compound & system & functional & remark & thermochemical onset at 0 K [eV] \\
\hline
the gas-phase dissociative electron attachment e⁻ + CHF3 → CF3⁻ + H & - & CCSD(T)//ωB97X-D3(BJ) & not checked against measurements & 2.77 \\
gas-phase ion-pair formation e⁻ + ZrF2(NMe2)2 → ZrF2(NMe2)⁺ + NMe2⁻ + e⁻ & - & B2GP-PLYP-D3(BJ)//ωB97X-D3(BJ) & not checked against measurements & 10.03 \\
gas-phase dissociative ionization e⁻ + MoMe → Mo + CH3⁺ + 2 e⁻ & - & B2GP-PLYP-D3(BJ)//ωB97X-D3(BJ) & not checked against measurements & 11.88 \\
appearance of Be⁺ from gas-phase BeF under electron impact (co-products: F + 2 e⁻) & - & B2GP-PLYP-D3(BJ)//ωB97X-D3(BJ) & not checked against measurements & 14.84 \\
gas-phase ion-pair formation e⁻ + PH(tBu) → P(tBu)⁺ (rearranged) + H⁻ + e⁻ & - & CCSD(T)//ωB97X-D3(BJ) & not checked against measurements & 9.84 \\
gas-phase dissociative ionization e⁻ + SiH3CH2SiH2Me → CH3SiH2CH2SiH2 + H⁺ + 2 e⁻ & parent molecule: 1,3-disilabutane & r²SCAN-D4//ωB97X-D3(BJ) & not checked against measurements & 17.30 \\
gas-phase dissociative ionization e⁻ + SnMe3(O2CH) → SnMe2(O2CH)⁺ + CH3 + 2 e⁻ & - & ωB97M-V//ωB97X-D3(BJ) & not checked against measurements & 9.12 \\
gas-phase ion-pair formation e⁻ + Me2S2 → CH3SSCH2⁺ (rearranged) + H⁻ + e⁻ & parent molecule: dimethyl disulfide & B2GP-PLYP-D3(BJ)//ωB97X-D3(BJ) & not checked against measurements & 10.25 \\
gas-phase dissociative ionization e⁻ + Et2O → OEt + C2H5⁺ + 2 e⁻ & parent molecule: diethyl ether & B2GP-PLYP-D3(BJ)//ωB97X-D3(BJ) & this method's mean absolute error is over its lab check's limit; a structure keeps a stray imaginary mode & 11.59 \\
the gas-phase dissociative ionization e⁻ + GaCl(NH2) → GaCl⁺ + NH2 + 2 e⁻ & - & ωB97M-V//ωB97X-D3(BJ) & not checked against measurements & 11.22 \\
the gas-phase dissociative ionization e⁻ + SiF2(NEt2) → SiF(NEt2)⁺ + F + 2 e⁻ & - & CCSD(T)//ωB97X-D3(BJ) & not checked against measurements & 13.11 \\
ion-pair production in the gas phase (e + ScHCl₂ → ScHCl⁺ + Cl⁻ + e) & - & PBE0-D3(BJ)//ωB97X-D3(BJ) & not checked against measurements & 8.57 \\
dissociative attachment of a free electron to BCl₂Br (gas phase, products BCl₂⁻ and Br) & - & B2GP-PLYP-D3(BJ)//ωB97X-D3(BJ) & not checked against measurements & 2.99 \\
the gas-phase ion-pair formation e⁻ + SiMe3(SMe) → SiMe3⁺ + SMe⁻ + e⁻ & - & PBE0-D3(BJ)//ωB97X-D3(BJ) & not checked against measurements & 8.28 \\
the gas-phase ion-pair formation e⁻ + MoCl2(OEt) → MoCl(OEt)⁺ + Cl⁻ + e⁻ & - & r²SCAN-D4//ωB97X-D3(BJ) & not checked against measurements & 7.91 \\
gas-phase dissociative electron attachment e⁻ + SiHMe(OEt) → SiHMe⁻ + OEt & - & B2GP-PLYP-D3(BJ)//ωB97X-D3(BJ) & not checked against measurements; a structure keeps a stray imaginary mode & 3.17 \\